[r²SCAN] LiPt4Sn7 in P-43m, (110) surface: surface energy = 0.8 J/m²
[r²SCAN] cubic ordered GaAs0.25P0.75 in #215, (331) facet (remark: may be polar): surface energy = 1.1 J/m²
[r²SCAN] Mg5Sc2O8 in Immm, (103) surface: surface energy = 1.6 J/m²
[PBEsol] rhombohedral Pt7OsRu8VSc15 in #160, (01-18) facet: surface energy = 2.1 J/m²